DFT results

Within rev-vdW-DF2, RuO4 adsorbed on Ru(0001) precovered with 9.8 O per nm² (1.02 nm² cell) is found to have a nearest-neighbor distance from adsorbate Ru to surface Ru of 2.94 Å, a shortest O–Ru bond length between adsorbate and surface of 1.97 Å and a largest Ru-O bond length inside the adsorbate of 1.95 Å.